Calculations on V_Ru on hcp Ru(10-12) (bulk-truncated surface, most stable termination) with r²SCAN + transition-state theory with r²SCAN vibrations (remark: this method missed its lab check on pure metals' adatoms; uses lower magnetic states in which it wasn't relaxed) yield a log10 of the defect's own diffusion coefficient in cm²/s at 300 °C (across [010]) of -19.1, a log10 of the surface mass-transport diffusivity δD in cm³/s at 100 °C (across [010]) of -48.2, a log10 of the surface mass-transport diffusivity δD in cm³/s at 300 °C (across [010]) of -34.1 and a log10 of the surface mass-transport diffusivity δD in cm³/s at 400 °C (across [010]) of -30.3.
Calculations on the ledge along [1-10] on the (110)-oriented surface of W (space group Im-3m, cubic) (unreconstructed, monatomic step, from vicinal (9 9 -2), terrace width 14.2 Å) with LDA on rescaled PBEsol geometries (remark: such dipoles came out smaller than the few measured ones) yield a step dipole moment per period (positive if it lowers the work function) of 0.336 D.
With HSE06, we obtain for an O interstitial defect (O_i) in cubic BAs (space group F-43m, cubic) (electrically neutral) (remark: from a small supercell, whose images affect the defect strongly; rough, as an atom is too loosely held to be harmonic) a stretching force constant between O and B (the nearest B) of 29.6 eV/Å², a stretching force constant between O and As (the nearest As) of 27.1 eV/Å², a stretching force constant between O and As (the 2nd nearest As) of 4.6 eV/Å² and a stretching force constant between O and B (the 2nd to 3rd nearest B) of 2.6 eV/Å².
Calculations on the etch step (*C)3SiH + H2O(g) → (*C)2SiH(OH) + *CH (H2O breaking the Si-C back bond) on 4H-SiC(0001) with a single hydrogen atom chemisorbed on each first-layer Si atom (in-plane cell area of 0.98 nm²) with r²SCAN+rVV10 (remark: this method missed its lab check on barriers; on the hexagonally stacked one of this polytype's two terraces) yield an activation barrier (from the adsorbed state) of 2.32 eV, a transition-state energy (relative to the separated reactants) of 2.22 eV, a reverse barrier of 1.32 eV and an overall barrier (largest rise from any state to a later one) of 2.32 eV.
With r²SCAN+rVV10, we obtain for the reaction Si2H6(g) → Si2H5* + H* (dissociative adsorption) at two neighbouring atoms of a step's edge (bare Si and bare Si) on otherwise H-covered Si(001)-2×1 with unrebonded SB steps (4.73 nm² cell) (remark: its electronic state is in doubt) a Si-Si distance at the transition state (a bond that the reaction forms) of 3.05 Å, a H-Si distance at the transition state (a bond that the reaction forms) of 2.17 Å, a Si-H distance at the transition state (a bond that the reaction breaks) of 1.57 Å and a lower bound on the transition state's imaginary frequency of 366 cm-1.
Calculations on Ru substituting for Zr (RuZr) in ZrO2 (space group Pca21, orthorhombic) with r²SCAN with HSE06 band edges yield a lowest stable charge of -4 e.
Calculations on gaseous Mo(PF3)2⁺ (sextet, cation of: bis(trifluorophosphine)molybdenum) with B2GP-PLYP-D3(BJ)//ωB97X-D3(BJ) (remark: the doublet is spin-contaminated, so the true gap may differ much; a ground state's spin is unsure) yield an electronic energy of the doublet relative to the sextet of 0.63 eV.
Calculations on the Mg atom at a Σ9 [1-10] asymmetric tilt boundary with (111)/(-1-15) boundary planes in fcc Cu (solute on the Cu site 1.4 Å away from the interface plane, boundary area of 1.00 nm² per solute atom) with r2SCAN (remark: this method missed its lab check) yield a segregation energy from a substitutional site in bulk Cu (negative if bound) of -0.33 eV.
With rev-vdW-DF2, we obtain for the band of the Si-O stretch of O bonded to Hf and Si (mixed with the Si-O stretch of OH bonded to Si; motion of the slab's own bonds; one mode per cell) at the reacting site before the step O-H* + O-Hf(C5H5)(NMe2)2* → (O)2Hf(C5H5)(NMe2)* + HNMe2 (earlier: HfCp(NMe2)3 binds at O-H and loses NMe2 as HNMe2) on amorphous SiO2 with 4.1 OH/nm² (simulation cell of 1.5 nm²) (remark: such values missed their lab check in r2SCAN+rVV10; one small patch, and a learned potential made the glass) a harmonic wavenumber of 949 cm-1.
With r²SCAN+rVV10, we obtain for the reaction Ga-O + H2O → Ga-OH + H-O of one molecule with one Ga-O bond in amorphous Ga2O3 (at one 1.84 Å bond picked as typical, with the attacked Ga bonded to 5 O, and the leaving O to 3 Ga at angles of 99° and 129° to the bond, before the molecule comes) (remark: a learned potential made the glass) a Bader charge of the attacked Ga of 1.94 e and a Bader charge of the leaving O of -1.28 e.
With ωB97M-V//ωB97X-D3(BJ), we obtain for the decomposition of gaseous FSO3H⁻ (loosely associated fragments) into neutral HOSFO and the O⁻ anion (parent molecule: fluorosulfonic acid) (remark: not checked against measurements) a dissociation energy at 0 K of 4.88 eV.
Calculations on an O atom (bonded to 4 In; 3.26 Å from the defect) (the higher in shift of 2 such) at an O vacancy (charge +2; the missing O was bonded to 4 In; nearest metals In at 2.2 Å, In at 2.5 Å, In at 2.9 Å, In at 3.0 Å and In at 3.6 Å) in amorphous In2O3 with r2SCAN (remark: not checked against measurements; a learned potential made the glass; without the cell's charged background, about 0.2 eV higher per unit of positive charge; with the core hole its sign may differ) yield an initial-state O 1s binding-energy shift (relative to its element's mean in the defect-free film) of 0.23 eV and an initial-state O 1s binding-energy shift (relative to the same atom without the defect) of -0.02 eV.
Calculations on the reaction O-H* + Ru(tmm)(CO)3 → O-Ru(CO)3(tmm·H)* (Ru(tmm)(CO)3 = tricarbonyl(trimethylenemethane)ruthenium) on amorphous InGaZnO4 with 6.9 OH per nm² (1.16 nm² cell, gas at 10 Pa) with transition-state theory on HSE06-D3(BJ)//r²SCAN+rVV10 (remark: r2SCAN+rVV10 missed its lab check on sticking probabilities; a lower path may exist; one patch of a glass that a learned potential made; the product can fall back, so it assumes a further step that takes 1 s; the saddle may be that of another motion; the slab has a lower form) yield a log10 of the net rate per site in s⁻¹, ignoring competing reactions (150 °C) of -6.6, a log10 of the net rate per site in s⁻¹, ignoring competing reactions (250 °C) of -8.0, a log10 of the net rate per site in s⁻¹, ignoring competing reactions (350 °C) of -8.9 and a log10 of the net rate per site in s⁻¹, ignoring competing reactions (450 °C) of -9.5.
Calculations on SiMe3(NHSiMe3) adsorbed on a free monolayer of MoS2, with one top S in 16 missing (non-dissociative adsorption, θ = 0.72 nm⁻²) with rev-vdW-DF2//r²SCAN+rVV10 (remark: not checked against measurements) yield an adsorption energy (negative if bound) of -0.61 eV.
Calculations on a Ga atom (bonded to 4 O; 3.91 Å from the defect) at interstitial H (charge -1; as a hydroxyl; nearest metals Zn at 2.5 Å, Zn at 2.6 Å, Zn at 2.7 Å, Zn at 3.0 Å and Zn at 3.0 Å) in amorphous Ga-Zn oxide (Ga:Zn = 1:5) with r2SCAN (remark: such values missed their lab check; a learned potential made the glass; it may ionize in a larger cell; metals trap two of the electrons, and in HSE06 such forms are almost never as stable as charge +1) yield a quadrupole coupling C_Q of ⁷¹Ga of 10.4 MHz and a field-gradient asymmetry η of 0.79.
With HSE06-D3//r²SCAN+rVV10, we obtain for SiMe3Cl adsorbed on a free monolayer of WSe2 (non-dissociative adsorption, θ = 0.66 nm⁻²) (remark: not checked against measurements) an adsorption energy (negative if bound) of -0.62 eV.